Computed values

otherwise H-passivated Ge(001)-(2×1) surface, band of the rock of SiH3 bonded to Ge (4 modes per cell) at the reacting site after the step Si2H6(g) → SiH3* + SiH3* (at the two atoms of one dimer (bare Ge and bare Ge)), 2.6 nm² supercell by rev-vdW-DF2 (remark: the product may have lower forms) -> intensity-weighted harmonic frequency ΣI_iω_i/ΣI_i 480 cm-1
clean Si(111)-2×2 with adatoms, band of the twist of SiH2 bonded to two Si (mixed with the rock of SiH3 bonded to Si; one mode per cell) at the reacting site after the step Si2H6(g) → Si2H5* + H* (at an adatom and the nearest rest atom (bare Si and bare Si)), 1.5 nm² cell by r²SCAN+rVV10 (remark: the product may have lower forms) -> harmonic wavenumber 672 cm-1, harmonic frequency of the deuterated isotopologue (D replacing H) 493 cm-1
hydroxylated α-cristobalite SiO$_{2}$(101) (single silanols, 4.9 OH/nm²), band of the bend of OH bonded to Mo (mixed with the bend of OH bonded to Si; one mode per cell) at the reacting site after the step O-MoCl4* + H2O → O-MoCl3(OH)* + HCl (earlier: MoCl5 binds at O-H and loses Cl as HCl), 1.6 nm² supercell by r²SCAN+rVV10 (remark: such values missed their lab check in r2SCAN+rVV10; the product may have lower forms) -> harmonic wavenumber 1178 cm-1, harmonic frequency of the deuterated isotopologue (D replacing H) 848 cm-1
wurtzite gallium nitride, complex of substitutional germanium on the gallium site and a native nitrogen interstitial, charge 0, Cs symmetry, local vibrational mode: the highest of 5, mainly a stretch of N-N by PBEsol at r²SCAN's lattice -> harmonic wavenumber 1114 cm-1